DFT results

At the r2SCAN meta-GGA level, tetragonal TaWGeSi3 (P4mm, #99) (+1.6% biaxial strain in the (100) plane, other dimensions held) (remark: without LO-TO splitting) shows a top zone-centre optical mode of 365 cm^-1.

According to r2SCAN meta-GGA, trigonal lithium barium strontium arsenide (Li2BaSrAs2) (P-3m1, #164) (on the lattice of Li2BaSrP2) has a nearest-neighbor distance averaged over all atoms of 2.805 Å and a mean As-site bond distance (CN = 3) of 2.565 Å.